crystal	space group	case	theory	result
Co1 Ta2	I4/mcm, #140	-3% biaxial (001) strain at constant perpendicular cell length	PBEsol	average DOS within approximately ±0.2 eV of the Fermi level 0.737 states/eV per atom; strain energy per atom 51.30 meV atom⁻¹; half-trace of the in-plane stress tensor (compression negative) -19.52 GPa
Ca2 Ga3 Ge1	Cm, #8	-	PBEsol	average DOS within approximately ±0.2 eV of the Fermi level 0.391 states/eV per atom; polycrystalline shear modulus in the Voigt-Reuss-Hill approximation 31.14 GPa; E_VRH 78.53 GPa; direction-averaged Drude plasma frequency 3.783 eV; ρ_0λ averaged over transport directions 19.54 10⁻¹⁶ Ω m²; Voigt-Reuss-Hill Poisson ratio ν_VRH 0.261
Ba1 Ga1 Sr2	P4mm, #99	-	r²SCAN	average DOS within approximately ±0.2 eV of the Fermi level 0.750 states/eV per atom; mean Fermi velocity ⟨v_F⟩ 3.287 10⁵ m/s
Pd1 Pt1 Sn1	C2/m, #12	-	optB86b-vdW	average DOS within approximately ±0.2 eV of the Fermi level 0.472 states/eV per atom
B1 Bi1 Si2	I-42d, #122	-	PBEsol	average DOS within approximately ±0.2 eV of the Fermi level 0.160 states/eV per atom; polycrystalline shear modulus in the Voigt-Reuss-Hill approximation 49.69 GPa; E_VRH 125.6 GPa; C11 145.6 GPa; C12 55.33 GPa; C13 67.10 GPa
Cu1 Ni1 Sr2	R3m, #160	-	rSCAN	average DOS within approximately ±0.2 eV of the Fermi level 0.741 states/eV per atom
La2TeS	P63/mmc	-	LAK	average DOS within approximately ±0.2 eV of the Fermi level 0.325 states/eV per atom
Ir2 Ru1	I4/mmm, #139	cell parameters taken from RuPt2	HSE06	average DOS within approximately ±0.2 eV of the Fermi level 0.699 states/eV per atom; mean Fermi velocity ⟨v_F⟩ 7.628 10⁵ m/s
Pd1 Rh3	P-6m2, #187	-	AM05	average DOS within approximately ±0.2 eV of the Fermi level 1.748 states/eV per atom; mean Fermi velocity ⟨v_F⟩ 3.149 10⁵ m/s
TiAu2Sn	P4/mmm	-	r²SCAN-L	average DOS within approximately ±0.2 eV of the Fermi level 0.714 states/eV per atom; mean Fermi velocity ⟨v_F⟩ 3.770 10⁵ m/s
Pd1 Y1	Cmcm, #63	-	HSEsol	average DOS within approximately ±0.2 eV of the Fermi level 0.522 states/eV per atom; mean Fermi velocity ⟨v_F⟩ 5.606 10⁵ m/s
Al1 Cd1 Ga1 Sc1	Pmmm, #47	-	AM05	average DOS within approximately ±0.2 eV of the Fermi level 0.322 states/eV per atom; mean Fermi velocity ⟨v_F⟩ 7.579 10⁵ m/s
Al2 Cu1 Ir1	P-6m2, #187	cell parameters taken from NiCuAl2	SOGGA11	average DOS within approximately ±0.2 eV of the Fermi level 0.534 states/eV per atom; direction-averaged Drude plasma frequency 6.563 eV; bare in-plane plasma frequency ω_p,ab 5.710 eV; c-axis Drude plasma frequency 8.002 eV; ρ_0λ averaged over transport directions 8.165 10⁻¹⁶ Ω m²; ρλ figure of merit for basal-plane transport 9.137 10⁻¹⁶ Ω m²
Ca2RhCuGa	Imm2	at 2 GPa	r²SCAN+SOC	average DOS within approximately ±0.2 eV of the Fermi level 0.476 states/eV per atom
TiMoSi4	F222	-	HSE06	average DOS within approximately ±0.2 eV of the Fermi level 0.198 states/eV per atom
Ta3 W2 Zr1	P4/mmm, #123	+3% [001] uniaxial strain	r²SCAN	average DOS within approximately ±0.2 eV of the Fermi level 0.929 states/eV per atom; strain energy per atom 9.347 meV atom⁻¹; tension-positive uniaxial stress 5.501 GPa
Ga1 Nb1 Ru3 Ti1	Amm2, #38	-	vdW-DF2	average DOS within approximately ±0.2 eV of the Fermi level 0.238 states/eV per atom
Ir1 Nb2 Pt5	I4/mmm, #139	-3% [100] uniaxial strain	r²SCAN	average DOS within approximately ±0.2 eV of the Fermi level 0.877 states/eV per atom; strain energy per atom 16.36 meV atom⁻¹; tension-positive uniaxial stress -11.92 GPa
Au3 Zn1	P4/mmm, #123	-	BEEF-vdW	average DOS within approximately ±0.2 eV of the Fermi level 0.287 states/eV per atom; mean Fermi velocity ⟨v_F⟩ 11.23 10⁵ m/s
Rh1 Ti2	I4/mmm, #139	-	optB88-vdW	average DOS within approximately ±0.2 eV of the Fermi level 0.490 states/eV per atom; mean Fermi velocity ⟨v_F⟩ 4.055 10⁵ m/s
C1 Ti4	I41/amd, #141	cell parameters taken from V4C	r²SCAN	average DOS within approximately ±0.2 eV of the Fermi level 0.829 states/eV per atom
Y4SbS3	Cmmm	-	MS-B86bl	average DOS within approximately ±0.2 eV of the Fermi level 0.372 states/eV per atom
Ga1 Hf2 Rh1	P4/mmm, #123	-	r²SCAN+SOC	average DOS within approximately ±0.2 eV of the Fermi level 0.779 states/eV per atom; mean Fermi velocity ⟨v_F⟩ 4.121 10⁵ m/s
C4 Ta1 Ti1 V2	Pmm2, #25	-	PBEsol	average DOS within approximately ±0.2 eV of the Fermi level 0.424 states/eV per atom; polycrystalline shear modulus in the Voigt-Reuss-Hill approximation 218.7 GPa; E_VRH 531.8 GPa; Voigt-Reuss-Hill Poisson ratio ν_VRH 0.216; longitudinal wave speed c_L in a polycrystal 8.595 km s⁻¹; isotropic aggregate V_S 5.173 km s⁻¹